Relaxed structures from a DFT study of N2 adsorbed on Ir(111) precovered with 2.5 Me-amd per nm²

They can include metastable forms and reference structures, such as a clean host or a free molecule. Learned potentials proposed many of the starting structures, and made any amorphous part.

A slab (C16H36Ir150N10), relaxed in rev-vdW-DF2 with the first 100 atoms held:
212
Lattice="13.643 0 0 -6.8215 11.8152 0 0 0 30" pbc="T T F"
Ir 1.364 0.788 6
Ir 4.093 0.788 6
Ir 6.821 0.788 6
Ir 9.55 0.788 6
Ir 12.279 0.788 6
Ir 0 3.151 6
Ir 2.729 3.151 6
Ir 5.457 3.151 6
Ir 8.186 3.151 6
Ir 10.914 3.151 6
Ir -1.364 5.514 6
Ir 1.364 5.514 6
Ir 4.093 5.514 6
Ir 6.822 5.514 6
Ir 9.55 5.514 6
Ir -2.729 7.877 6
Ir 0 7.877 6
Ir 2.729 7.877 6
Ir 5.457 7.877 6
Ir 8.186 7.877 6
Ir -4.093 10.24 6
Ir -1.364 10.24 6
Ir 1.364 10.24 6
Ir 4.093 10.24 6
Ir 6.822 10.24 6
Ir 0 0 8.228
Ir 2.729 0 8.228
Ir 5.457 0 8.228
Ir 8.186 0 8.228
Ir 10.914 0 8.228
Ir -1.364 2.363 8.228
Ir 1.364 2.363 8.228
Ir 4.093 2.363 8.228
Ir 6.822 2.363 8.228
Ir 9.55 2.363 8.228
Ir -2.729 4.726 8.228
Ir 0 4.726 8.228
Ir 2.729 4.726 8.228
Ir 5.457 4.726 8.228
Ir 8.186 4.726 8.228
Ir -4.093 7.089 8.228
Ir -1.364 7.089 8.228
Ir 1.364 7.089 8.228
Ir 4.093 7.089 8.228
Ir 6.821 7.089 8.228
Ir -5.457 9.452 8.228
Ir -2.729 9.452 8.228
Ir 0 9.452 8.228
Ir 2.729 9.452 8.228
Ir 5.457 9.452 8.228
Ir 0 1.575 10.456
Ir 2.729 1.575 10.456
Ir 5.457 1.575 10.456
Ir 8.186 1.575 10.456
Ir 10.914 1.575 10.456
Ir -1.364 3.938 10.456
Ir 1.364 3.938 10.456
Ir 4.093 3.938 10.456
Ir 6.822 3.938 10.456
Ir 9.55 3.938 10.456
Ir -2.729 6.301 10.456
Ir 0 6.301 10.456
Ir 2.729 6.301 10.456
Ir 5.457 6.301 10.456
Ir 8.186 6.301 10.456
Ir -4.093 8.665 10.456
Ir -1.364 8.665 10.456
Ir 1.364 8.665 10.456
Ir 4.093 8.665 10.456
Ir 6.821 8.665 10.456
Ir -5.457 11.027 10.456
Ir -2.729 11.027 10.456
Ir 0 11.027 10.456
Ir 2.729 11.027 10.456
Ir 5.457 11.027 10.456
Ir 1.364 0.788 12.684
Ir 4.093 0.788 12.684
Ir 6.821 0.788 12.684
Ir 9.55 0.788 12.684
Ir 12.279 0.788 12.684
Ir 0 3.151 12.684
Ir 2.729 3.151 12.684
Ir 5.457 3.151 12.684
Ir 8.186 3.151 12.684
Ir 10.914 3.151 12.684
Ir -1.364 5.514 12.684
Ir 1.364 5.514 12.684
Ir 4.093 5.514 12.684
Ir 6.822 5.514 12.684
Ir 9.55 5.514 12.684
Ir -2.729 7.877 12.684
Ir 0 7.877 12.684
Ir 2.729 7.877 12.684
Ir 5.457 7.877 12.684
Ir 8.186 7.877 12.684
Ir -4.093 10.24 12.684
Ir -1.364 10.24 12.684
Ir 1.364 10.24 12.684
Ir 4.093 10.24 12.684
Ir 6.822 10.24 12.684
Ir -1.357 2.377 14.91
Ir 1.363 2.38 14.914
Ir 4.096 2.364 14.881
Ir 6.822 2.381 14.914
Ir 9.553 2.36 14.879
Ir -2.711 4.718 14.912
Ir 0.005 4.723 14.906
Ir 2.718 4.72 14.912
Ir 5.476 4.738 14.946
Ir 8.182 4.73 14.91
Ir -1.367 7.09 14.874
Ir 1.369 7.106 14.909
Ir 4.098 7.084 14.897
Ir 6.826 7.066 14.946
Ir 9.53 7.077 14.915
Ir 0.018 9.444 14.915
Ir 5.462 9.444 14.878
Ir -5.454 9.468 14.916
Ir -2.728 9.472 14.909
Ir 2.726 9.451 14.906
Ir -6.805 11.81 14.913
Ir -4.094 11.813 14.906
Ir -1.379 11.806 14.912
Ir 1.378 11.806 14.909
Ir 4.082 11.802 14.91
Ir 9.575 3.905 17.042
Ir -0.013 6.332 17.047
Ir 2.707 6.302 17.05
Ir 4.116 8.68 17.045
Ir -0.014 11.055 17.047
Ir -0.007 1.546 17.056
Ir 2.74 1.6 17.053
Ir 5.447 1.574 17.062
Ir 8.194 1.577 17.056
Ir 10.919 1.577 17.058
Ir 4.079 3.917 17.059
Ir -2.711 6.314 17.061
Ir -4.077 8.635 17.053
Ir -1.372 8.645 17.059
Ir 6.813 8.69 17.061
Ir 5.456 11.015 17.06
Ir -1.353 3.932 17.195
Ir 1.362 3.929 17.197
Ir 6.844 3.923 17.197
Ir 8.21 6.29 17.188
Ir 1.355 8.68 17.192
Ir -5.455 11.025 17.197
Ir -2.733 11.02 17.196
Ir 2.718 11.035 17.2
Ir 5.409 6.327 17.279
N -1.16 3.963 19.248
N 7.068 4.04 19.247
N 8.185 6.1 19.24
N 5.213 6.43 19.159
N 1.51 8.798 19.243
N -2.914 11.008 19.247
N -5.255 11.064 19.249
N 1.182 3.916 19.251
N 2.621 10.86 19.251
H 3.208 3.434 19.419
H 10.421 3.677 19.426
H 8.654 8.127 19.429
H -0.896 10.489 19.428
H 9.984 1.05 19.45
H 5.739 2.447 19.461
H 0.196 7.186 19.452
H 6.347 10.682 19.464
C 0.012 4.031 19.89
C 7.741 5.011 19.879
C 2.176 9.767 19.883
C -4.081 11.15 19.886
C 11.26 4.039 20.041
C 8.69 7.213 20.042
C 0.989 7.684 20.032
C -1.692 10.927 20.048
C 7.164 11.142 20.042
C 9.986 0.135 20.06
C 6.518 2.953 20.052
C 2.401 3.828 20.055
H 0.053 0.379 20.237
H 1.775 6.932 20.235
H 7.286 2.192 20.294
H -2.614 5.083 20.327
N 5.055 6.513 20.274
H -3.897 7.065 20.34
H 5.477 0.109 20.375
H 2.73 4.817 20.425
H 4.21 11.759 20.363
H 2.281 3.14 20.91
H 11.313 3.413 20.948
H 8.071 7.382 20.94
H -1.827 10.279 20.932
H 9.373 0.321 20.959
H 6.058 3.324 20.983
H 0.55 8.024 20.985
H 7.252 10.598 20.996
C 0.008 4.266 21.387
C 8 4.868 21.363
C 2.461 9.6 21.361
C -4.073 11.448 21.372
H 1.913 0.291 21.636
H 8.184 3.818 21.622
H 2.66 8.547 21.593
H 3.677 0.135 21.664
H 0.946 4.722 21.719
H -0.811 4.939 21.669
H 8.876 5.449 21.668
H 3.344 10.176 21.657
H -0.128 3.325 21.947
H 7.137 5.217 21.954
H 1.614 9.931 21.986
H -4.165 10.53 21.977

A slab (C16H36Ir150N10), relaxed in rev-vdW-DF2 with the first 100 atoms held:
212
Lattice="13.643 0 0 -6.8215 11.8152 0 0 0 30" pbc="T T F"
Ir 1.364 0.788 6
Ir 4.093 0.788 6
Ir 6.821 0.788 6
Ir 9.55 0.788 6
Ir 12.279 0.788 6
Ir 0 3.151 6
Ir 2.729 3.151 6
Ir 5.457 3.151 6
Ir 8.186 3.151 6
Ir 10.914 3.151 6
Ir -1.364 5.514 6
Ir 1.364 5.514 6
Ir 4.093 5.514 6
Ir 6.822 5.514 6
Ir 9.55 5.514 6
Ir -2.729 7.877 6
Ir 0 7.877 6
Ir 2.729 7.877 6
Ir 5.457 7.877 6
Ir 8.186 7.877 6
Ir -4.093 10.24 6
Ir -1.364 10.24 6
Ir 1.364 10.24 6
Ir 4.093 10.24 6
Ir 6.822 10.24 6
Ir 0 0 8.228
Ir 2.729 0 8.228
Ir 5.457 0 8.228
Ir 8.186 0 8.228
Ir 10.914 0 8.228
Ir -1.364 2.363 8.228
Ir 1.364 2.363 8.228
Ir 4.093 2.363 8.228
Ir 6.822 2.363 8.228
Ir 9.55 2.363 8.228
Ir -2.729 4.726 8.228
Ir 0 4.726 8.228
Ir 2.729 4.726 8.228
Ir 5.457 4.726 8.228
Ir 8.186 4.726 8.228
Ir -4.093 7.089 8.228
Ir -1.364 7.089 8.228
Ir 1.364 7.089 8.228
Ir 4.093 7.089 8.228
Ir 6.821 7.089 8.228
Ir -5.457 9.452 8.228
Ir -2.729 9.452 8.228
Ir 0 9.452 8.228
Ir 2.729 9.452 8.228
Ir 5.457 9.452 8.228
Ir 0 1.575 10.456
Ir 2.729 1.575 10.456
Ir 5.457 1.575 10.456
Ir 8.186 1.575 10.456
Ir 10.914 1.575 10.456
Ir -1.364 3.938 10.456
Ir 1.364 3.938 10.456
Ir 4.093 3.938 10.456
Ir 6.822 3.938 10.456
Ir 9.55 3.938 10.456
Ir -2.729 6.301 10.456
Ir 0 6.301 10.456
Ir 2.729 6.301 10.456
Ir 5.457 6.301 10.456
Ir 8.186 6.301 10.456
Ir -4.093 8.665 10.456
Ir -1.364 8.665 10.456
Ir 1.364 8.665 10.456
Ir 4.093 8.665 10.456
Ir 6.821 8.665 10.456
Ir -5.457 11.027 10.456
Ir -2.729 11.027 10.456
Ir 0 11.027 10.456
Ir 2.729 11.027 10.456
Ir 5.457 11.027 10.456
Ir 1.364 0.788 12.684
Ir 4.093 0.788 12.684
Ir 6.821 0.788 12.684
Ir 9.55 0.788 12.684
Ir 12.279 0.788 12.684
Ir 0 3.151 12.684
Ir 2.729 3.151 12.684
Ir 5.457 3.151 12.684
Ir 8.186 3.151 12.684
Ir 10.914 3.151 12.684
Ir -1.364 5.514 12.684
Ir 1.364 5.514 12.684
Ir 4.093 5.514 12.684
Ir 6.822 5.514 12.684
Ir 9.55 5.514 12.684
Ir -2.729 7.877 12.684
Ir 0 7.877 12.684
Ir 2.729 7.877 12.684
Ir 5.457 7.877 12.684
Ir 8.186 7.877 12.684
Ir -4.093 10.24 12.684
Ir -1.364 10.24 12.684
Ir 1.364 10.24 12.684
Ir 4.093 10.24 12.684
Ir 6.822 10.24 12.684
Ir 2.726 0.002 14.912
Ir 1.368 2.382 14.918
Ir 4.098 2.364 14.876
Ir 6.831 2.38 14.913
Ir 9.549 2.372 14.906
Ir 12.279 2.36 14.88
Ir 0.022 4.719 14.911
Ir 2.731 4.734 14.906
Ir 5.474 4.72 14.906
Ir 10.905 4.721 14.902
Ir -1.365 7.087 14.881
Ir 4.077 7.082 14.905
Ir 6.842 7.081 14.902
Ir 9.535 7.073 14.915
Ir 0.012 9.439 14.91
Ir 2.723 9.449 14.919
Ir 5.457 9.448 14.876
Ir -5.454 9.469 14.912
Ir -2.729 9.473 14.91
Ir -6.801 11.81 14.912
Ir -1.38 11.807 14.907
Ir 1.379 11.809 14.913
Ir 4.077 11.805 14.906
Ir 8.202 4.716 14.956
Ir 1.387 7.095 14.952
Ir 4.112 3.908 17.049
Ir 5.441 6.323 17.035
Ir -0.023 11.05 17.043
Ir -0.01 1.571 17.058
Ir 2.744 1.611 17.058
Ir 5.444 1.573 17.061
Ir 8.178 1.554 17.061
Ir 10.945 1.561 17.052
Ir -1.345 3.929 17.055
Ir -2.705 6.318 17.066
Ir -0.048 6.304 17.056
Ir -4.085 8.644 17.052
Ir -1.383 8.65 17.057
Ir 4.135 8.668 17.057
Ir 6.802 8.668 17.057
Ir 5.454 11.02 17.052
Ir 1.361 3.945 17.193
Ir 6.8 3.952 17.191
Ir 2.739 6.293 17.186
Ir 8.162 6.317 17.187
Ir 1.334 8.688 17.187
Ir -5.464 11.023 17.189
Ir -2.747 11.027 17.199
Ir 2.708 11.02 17.199
Ir 9.602 3.905 17.27
N 9.79 3.806 19.153
N 1.481 4.131 19.245
N 6.826 4.171 19.243
N 2.839 6.036 19.23
N 7.973 6.213 19.238
N 1.293 8.905 19.243
N -5.291 11.031 19.246
N 2.602 10.847 19.253
N -2.949 11.057 19.253
H 6.268 2.174 19.438
H 0.383 7.029 19.431
H -4.35 7.824 19.432
H 3.754 7.904 19.445
H 6.324 10.56 19.423
H -0.891 10.754 19.428
H 10.868 0.529 19.457
H -0.086 2.775 19.493
C 2.295 4.991 19.867
C 7.292 5.255 19.877
C 1.837 9.948 19.884
C -4.123 11.135 19.891
C 0.796 3.122 20.049
C 6.26 3.09 20.046
C 3.69 6.949 19.988
C 8.533 7.304 20.035
C 0.478 7.961 20.007
C 7.123 11.002 20.037
C 10.062 0.076 20.054
H 4.723 6.56 20.074
C -1.732 11.074 20.061
H 1.446 2.241 20.223
H -0.549 8.342 20.168
H -0.029 0.203 20.322
H 9.354 0.885 20.315
H 5.207 3.286 20.327
N 9.929 3.73 20.269
H 7.762 8.049 20.309
H 5.326 0.273 20.433
H 9.026 6.927 20.947
H -1.802 10.384 20.919
H 7.23 10.385 20.945
H 6.858 2.9 20.954
H 0.452 3.526 21.015
H 3.289 7.154 20.995
H 0.934 7.714 20.98
H 3.687 11.485 20.977
C 2.624 4.758 21.328
C 7.056 5.397 21.365
C 1.566 10.138 21.363
C -4.124 11.364 21.389
H 2.601 3.688 21.562
H 3.626 5.131 21.565
H 6.916 6.45 21.637
H 1.53 11.204 21.615
H 1.788 0.068 21.708
H 3.556 0.161 21.688
H 6.164 4.846 21.68
H 0.609 9.693 21.651
H 7.915 5.011 21.939
H -4.066 10.413 21.945
H 1.909 5.265 21.998
H 2.354 9.676 21.982

A slab (C16H36Ir150N10), relaxed in rev-vdW-DF2 with the first 100 atoms held:
212
Lattice="13.643 0 0 -6.8215 11.8152 0 0 0 30" pbc="T T F"
Ir 1.364 0.788 6
Ir 4.093 0.788 6
Ir 6.821 0.788 6
Ir 9.55 0.788 6
Ir 12.279 0.788 6
Ir 0 3.151 6
Ir 2.729 3.151 6
Ir 5.457 3.151 6
Ir 8.186 3.151 6
Ir 10.914 3.151 6
Ir -1.364 5.514 6
Ir 1.364 5.514 6
Ir 4.093 5.514 6
Ir 6.822 5.514 6
Ir 9.55 5.514 6
Ir -2.729 7.877 6
Ir 0 7.877 6
Ir 2.729 7.877 6
Ir 5.457 7.877 6
Ir 8.186 7.877 6
Ir -4.093 10.24 6
Ir -1.364 10.24 6
Ir 1.364 10.24 6
Ir 4.093 10.24 6
Ir 6.822 10.24 6
Ir 0 0 8.228
Ir 2.729 0 8.228
Ir 5.457 0 8.228
Ir 8.186 0 8.228
Ir 10.914 0 8.228
Ir -1.364 2.363 8.228
Ir 1.364 2.363 8.228
Ir 4.093 2.363 8.228
Ir 6.822 2.363 8.228
Ir 9.55 2.363 8.228
Ir -2.729 4.726 8.228
Ir 0 4.726 8.228
Ir 2.729 4.726 8.228
Ir 5.457 4.726 8.228
Ir 8.186 4.726 8.228
Ir -4.093 7.089 8.228
Ir -1.364 7.089 8.228
Ir 1.364 7.089 8.228
Ir 4.093 7.089 8.228
Ir 6.821 7.089 8.228
Ir -5.457 9.452 8.228
Ir -2.729 9.452 8.228
Ir 0 9.452 8.228
Ir 2.729 9.452 8.228
Ir 5.457 9.452 8.228
Ir 0 1.575 10.456
Ir 2.729 1.575 10.456
Ir 5.457 1.575 10.456
Ir 8.186 1.575 10.456
Ir 10.914 1.575 10.456
Ir -1.364 3.938 10.456
Ir 1.364 3.938 10.456
Ir 4.093 3.938 10.456
Ir 6.822 3.938 10.456
Ir 9.55 3.938 10.456
Ir -2.729 6.301 10.456
Ir 0 6.301 10.456
Ir 2.729 6.301 10.456
Ir 5.457 6.301 10.456
Ir 8.186 6.301 10.456
Ir -4.093 8.665 10.456
Ir -1.364 8.665 10.456
Ir 1.364 8.665 10.456
Ir 4.093 8.665 10.456
Ir 6.821 8.665 10.456
Ir -5.457 11.027 10.456
Ir -2.729 11.027 10.456
Ir 0 11.027 10.456
Ir 2.729 11.027 10.456
Ir 5.457 11.027 10.456
Ir 1.364 0.788 12.684
Ir 4.093 0.788 12.684
Ir 6.821 0.788 12.684
Ir 9.55 0.788 12.684
Ir 12.279 0.788 12.684
Ir 0 3.151 12.684
Ir 2.729 3.151 12.684
Ir 5.457 3.151 12.684
Ir 8.186 3.151 12.684
Ir 10.914 3.151 12.684
Ir -1.364 5.514 12.684
Ir 1.364 5.514 12.684
Ir 4.093 5.514 12.684
Ir 6.822 5.514 12.684
Ir 9.55 5.514 12.684
Ir -2.729 7.877 12.684
Ir 0 7.877 12.684
Ir 2.729 7.877 12.684
Ir 5.457 7.877 12.684
Ir 8.186 7.877 12.684
Ir -4.093 10.24 12.684
Ir -1.364 10.24 12.684
Ir 1.364 10.24 12.684
Ir 4.093 10.24 12.684
Ir 6.822 10.24 12.684
Ir 0.001 0.003 14.882
Ir 2.736 0.018 14.913
Ir 10.912 0.016 14.913
Ir 1.376 2.358 14.913
Ir 4.089 2.361 14.904
Ir 6.823 2.361 14.877
Ir 9.558 2.363 14.907
Ir 12.261 2.374 14.944
Ir -0.003 4.72 14.891
Ir 2.747 4.716 14.912
Ir 5.448 4.715 14.91
Ir 8.202 4.719 14.915
Ir 10.917 4.702 14.948
Ir -4.093 7.104 14.916
Ir -1.364 7.08 14.878
Ir 1.365 7.106 14.91
Ir 4.098 7.09 14.882
Ir 6.827 7.103 14.908
Ir -2.746 9.444 14.914
Ir 2.714 9.445 14.909
Ir 5.474 9.445 14.913
Ir -5.455 9.45 14.906
Ir -0.001 9.451 14.906
Ir -1.352 11.801 14.916
Ir 1.354 11.8 14.907
Ir 5.478 1.569 17.049
Ir 8.148 1.565 17.045
Ir 1.366 3.967 17.044
Ir 8.167 6.273 17.049
Ir -1.388 8.643 17.049
Ir 0.006 1.552 17.06
Ir 6.817 3.922 17.061
Ir -2.722 6.324 17.06
Ir 0 6.323 17.055
Ir 2.738 6.308 17.053
Ir 5.454 6.306 17.059
Ir 4.089 8.66 17.057
Ir -2.729 11.028 17.064
Ir 2.754 11.027 17.053
Ir 5.467 11.028 17.057
Ir -5.464 11.054 17.05
Ir 2.72 1.586 17.196
Ir 10.898 1.56 17.194
Ir 4.085 3.941 17.201
Ir 9.524 3.929 17.184
Ir -4.104 8.66 17.197
Ir 1.368 8.673 17.201
Ir 6.818 8.66 17.205
Ir 0 11.024 17.194
Ir -1.325 3.97 17.282
N 10.646 1.661 19.238
N 9.543 3.725 19.233
N -1.125 4.043 19.165
N 0.122 10.873 19.25
N 2.808 1.742 19.25
N 4.005 3.757 19.253
N -4.282 8.661 19.253
N 7.018 8.664 19.26
N 1.212 8.8 19.251
H 1.435 0.172 19.41
H 6.424 1.074 19.438
H 4.786 5.687 19.418
H 9.054 5.744 19.448
H 2.472 7.144 19.436
H -2.234 8.267 19.417
H 4.958 8.346 19.426
H 11.999 0.094 19.48
C 9.951 2.619 19.864
C 3.472 2.709 19.893
C 8.192 8.743 19.898
C 0.574 9.787 19.89
C 6.4 0.156 20.046
C 11.17 0.556 20.036
C 9.003 4.817 20.04
C 1.728 7.683 20.041
C -3.054 8.646 20.046
C 2.144 0.715 20.052
C 4.627 4.806 20.057
C 5.8 8.643 20.069
H 3.585 11.583 20.195
N -0.98 4.099 20.282
H 7.939 4.653 20.297
H 0.931 6.958 20.294
H -1.479 11.79 20.322
H 5.62 4.498 20.437
H -2.771 9.664 20.378
H -3.956 11.787 20.444
H 5.559 9.64 20.481
H 1.577 1.152 20.892
H 3.988 5.107 20.906
H 5.871 7.917 20.898
H -3.137 7.984 20.925
H 6.99 0.338 20.96
H 11.559 0.9 21.009
H 9.589 4.967 20.963
H 2.223 8.026 20.965
C 9.612 2.443 21.328
C 3.632 2.615 21.396
C 8.193 8.942 21.4
C 0.337 9.653 21.381
H 9.466 1.383 21.565
H 8.687 2.974 21.577
H 0.155 8.605 21.647
H 3.625 1.572 21.729
H 4.578 3.064 21.718
H -4.553 9.478 21.727
H 7.32 9.524 21.717
H -0.535 10.234 21.696
H 2.815 3.14 21.919
H 8.163 7.978 21.936
H 10.414 2.83 21.979
H 1.205 9.999 21.967

A slab (C16H36Ir150N10), relaxed in rev-vdW-DF2 with the first 100 atoms held:
212
Lattice="13.643 0 0 -6.8215 11.8152 0 0 0 30" pbc="T T F"
Ir 1.364 0.788 6
Ir 4.093 0.788 6
Ir 6.821 0.788 6
Ir 9.55 0.788 6
Ir 12.279 0.788 6
Ir 0 3.151 6
Ir 2.729 3.151 6
Ir 5.457 3.151 6
Ir 8.186 3.151 6
Ir 10.914 3.151 6
Ir -1.364 5.514 6
Ir 1.364 5.514 6
Ir 4.093 5.514 6
Ir 6.822 5.514 6
Ir 9.55 5.514 6
Ir -2.729 7.877 6
Ir 0 7.877 6
Ir 2.729 7.877 6
Ir 5.457 7.877 6
Ir 8.186 7.877 6
Ir -4.093 10.24 6
Ir -1.364 10.24 6
Ir 1.364 10.24 6
Ir 4.093 10.24 6
Ir 6.822 10.24 6
Ir 0 0 8.228
Ir 2.729 0 8.228
Ir 5.457 0 8.228
Ir 8.186 0 8.228
Ir 10.914 0 8.228
Ir -1.364 2.363 8.228
Ir 1.364 2.363 8.228
Ir 4.093 2.363 8.228
Ir 6.822 2.363 8.228
Ir 9.55 2.363 8.228
Ir -2.729 4.726 8.228
Ir 0 4.726 8.228
Ir 2.729 4.726 8.228
Ir 5.457 4.726 8.228
Ir 8.186 4.726 8.228
Ir -4.093 7.089 8.228
Ir -1.364 7.089 8.228
Ir 1.364 7.089 8.228
Ir 4.093 7.089 8.228
Ir 6.821 7.089 8.228
Ir -5.457 9.452 8.228
Ir -2.729 9.452 8.228
Ir 0 9.452 8.228
Ir 2.729 9.452 8.228
Ir 5.457 9.452 8.228
Ir 0 1.575 10.456
Ir 2.729 1.575 10.456
Ir 5.457 1.575 10.456
Ir 8.186 1.575 10.456
Ir 10.914 1.575 10.456
Ir -1.364 3.938 10.456
Ir 1.364 3.938 10.456
Ir 4.093 3.938 10.456
Ir 6.822 3.938 10.456
Ir 9.55 3.938 10.456
Ir -2.729 6.301 10.456
Ir 0 6.301 10.456
Ir 2.729 6.301 10.456
Ir 5.457 6.301 10.456
Ir 8.186 6.301 10.456
Ir -4.093 8.665 10.456
Ir -1.364 8.665 10.456
Ir 1.364 8.665 10.456
Ir 4.093 8.665 10.456
Ir 6.821 8.665 10.456
Ir -5.457 11.027 10.456
Ir -2.729 11.027 10.456
Ir 0 11.027 10.456
Ir 2.729 11.027 10.456
Ir 5.457 11.027 10.456
Ir 1.364 0.788 12.684
Ir 4.093 0.788 12.684
Ir 6.821 0.788 12.684
Ir 9.55 0.788 12.684
Ir 12.279 0.788 12.684
Ir 0 3.151 12.684
Ir 2.729 3.151 12.684
Ir 5.457 3.151 12.684
Ir 8.186 3.151 12.684
Ir 10.914 3.151 12.684
Ir -1.364 5.514 12.684
Ir 1.364 5.514 12.684
Ir 4.093 5.514 12.684
Ir 6.822 5.514 12.684
Ir 9.55 5.514 12.684
Ir -2.729 7.877 12.684
Ir 0 7.877 12.684
Ir 2.729 7.877 12.684
Ir 5.457 7.877 12.684
Ir 8.186 7.877 12.684
Ir -4.093 10.24 12.684
Ir -1.364 10.24 12.684
Ir 1.364 10.24 12.684
Ir 4.093 10.24 12.684
Ir 6.822 10.24 12.684
Ir 5.46 0.018 14.913
Ir -1.361 2.379 14.907
Ir 1.365 2.383 14.909
Ir 4.113 2.354 14.911
Ir 6.82 2.363 14.909
Ir 9.554 2.364 14.879
Ir -2.71 4.72 14.914
Ir 0.007 4.725 14.907
Ir 2.719 4.718 14.909
Ir 5.476 4.734 14.944
Ir 8.17 4.72 14.917
Ir -4.098 7.105 14.918
Ir -1.365 7.091 14.881
Ir 1.368 7.107 14.909
Ir 4.099 7.081 14.897
Ir 6.81 7.073 14.912
Ir -5.456 9.45 14.911
Ir -2.743 9.444 14.909
Ir 0.018 9.446 14.912
Ir 5.46 9.447 14.881
Ir 2.726 9.452 14.906
Ir -6.809 11.807 14.912
Ir -4.109 11.802 14.905
Ir 1.381 11.806 14.912
Ir 4.084 11.802 14.912
Ir -0.013 1.547 17.047
Ir 2.723 1.573 17.045
Ir 8.219 1.571 17.049
Ir 4.06 3.941 17.047
Ir -0.013 6.332 17.048
Ir 4.118 8.672 17.048
Ir -2.708 11.033 17.047
Ir 10.916 1.579 17.057
Ir 9.558 3.93 17.055
Ir -2.724 6.302 17.059
Ir 2.712 6.301 17.051
Ir 8.208 6.303 17.066
Ir -1.364 8.662 17.062
Ir 6.796 8.662 17.058
Ir -0.019 11.039 17.056
Ir 5.459 11.013 17.066
Ir 5.448 1.576 17.19
Ir -1.358 3.936 17.205
Ir 1.36 3.93 17.189
Ir 6.839 3.914 17.2
Ir -4.083 8.67 17.204
Ir 1.355 8.679 17.193
Ir -5.455 11.028 17.193
Ir 2.725 11.028 17.199
Ir 5.44 6.315 17.289
N 5.532 1.721 19.243
N 1.218 3.924 19.244
N 5.263 6.425 19.169
N 1.51 8.795 19.242
N -5.361 10.877 19.245
N 2.627 10.852 19.249
N 6.843 3.661 19.256
N -1.123 3.924 19.259
N -4.191 8.848 19.256
H 4.005 0.306 19.427
H 0.792 1.035 19.42
H 3.265 3.511 19.389
H 10.483 3.54 19.436
H 0.194 7.184 19.443
H -2.819 7.285 19.441
H 9.983 1.042 19.454
H 7.836 5.489 19.46
C 6.289 2.617 19.885
C 0.052 4.003 19.895
C -4.864 9.815 19.89
C 2.18 9.761 19.881
C 0.845 0.124 20.037
C 4.838 0.701 20.028
C 2.449 3.874 20.033
C 0.972 7.691 20.034
C 10.008 0.121 20.053
C 11.307 3.894 20.071
C 7.628 4.593 20.064
C -3.546 7.819 20.07
N 5.107 6.516 20.284
H 1.753 6.942 20.265
H -1.32 11.662 20.266
H 4.245 11.746 20.317
H 6.63 11.683 20.331
H 8.601 4.162 20.352
H -2.612 4.901 20.438
H 2.746 4.871 20.407
H 9.37 7.074 20.445
H 1.435 0.359 20.94
H 2.361 3.177 20.886
H 11.4 3.207 20.93
H -3 8.256 20.924
H 9.424 0.294 20.973
H 4.416 1.115 20.96
H 7.087 4.907 20.971
H 0.513 8.044 20.973
C 6.557 2.434 21.365
C 0.058 4.2 21.396
C 2.467 9.594 21.359
C -5.086 9.696 21.383
H 7.582 2.738 21.608
H 2.635 8.538 21.598
H 3.367 10.146 21.646
H 6.44 1.387 21.662
H 0.968 4.716 21.721
H -0.801 4.802 21.713
H 8.524 8.645 21.69
H 7.606 10.156 21.671
H 0.007 3.237 21.933
H 5.877 3.045 21.982
H 1.633 9.954 21.985
H -4.284 10.19 21.957
